Calculated properties

ordered SnSi2.5Ge2.5C in R3m, #160, -1% uniaxial strain along [0001] | PET-MAD-S 1.6 (machine-learned potential) | V/N: 19.7 Å3/atom
ordered Sn0.5Ge0.5Te in Cm, #8 | DFT (PBE) | V/N: 31.1 Å3/atom
ZnSnAl4O8 in C2/m, +1.5% biaxial strain in the (001) plane | DFT (PBEsol) | V/N: 10.8 Å3/atom
KLi2BN2 in I4/mmm, #139 | DFT (LDA) | V/N: 11.0 Å3/atom